DFT results

Formula & Method & Remark & Static relative permittivity \\
\hline
a-GeTeSeS (atomic ratio Ge:Te:Se:S = 32:28:22:18) & DFT (r2SCAN) & a learned potential made the glass & 12.8 \\
amorphous Al53La38Zr9 oxide & DFT (r2SCAN) & a learned potential made the glass & 15.7 \\
a-Sn–Si–O (24 at.% Sn, 9.3 at.% Si and 66.7 at.% O) & DFT (r2SCAN) & a learned potential made the glass & 10.3 \\
a-Si–P–O (31 at.% Si, 2 at.% P and 67 at.% O) & DFT (r2SCAN) & a learned potential made the glass & 3.87 \\
a-Si–Sr–K–P–O (22.4 at.% Si, 11.4 at.% Sr, 2.3 at.% K, 1.9 at.% P and 62 at.% O) & DFT (r2SCAN) & a learned potential made the glass & 7.17 \\
a-Sn–Zn–Hf–O (20.4 at.% Sn, 13.2 at.% Zn, 4.2 at.% Hf and 62.3 at.% O) & DFT (r2SCAN) & a learned potential made the glass & 15.7 \\
a-Si–Ca–O–N (30.7 at.% Si, 12.6 at.% Ca, 22.1 at.% O and 34.6 at.% N) & DFT (r2SCAN) & a learned potential made the glass & 10.1 \\
a-Al–Si–Hf–O (21 at.% Al, 8.8 at.% Si, 7 at.% Hf and 63.2 at.% O) & DFT (r2SCAN) & a learned potential made the glass & 8.97 \\
a-Sn–Zr–Zn–O (21.8 at.% Sn, 10.2 at.% Zr, 2 at.% Zn and 66 at.% O) & DFT (r2SCAN) & a learned potential made the glass & 14.6 \\
amorphous Al62Sr38 oxide & DFT (r2SCAN) & a learned potential made the glass & 9.64 \\
a-GeSeS (atomic ratio Ge:Se:S = 48:46:6) & DFT (r2SCAN) & a learned potential made the glass & 19.1 \\
a-La–Al–Zr–Sc–O (19 at.% La, 8.9 at.% Al, 6.2 at.% Zr, 4.7 at.% Sc and 61.2 at.% O) & DFT (r2SCAN) & a learned potential made the glass & 22.2 \\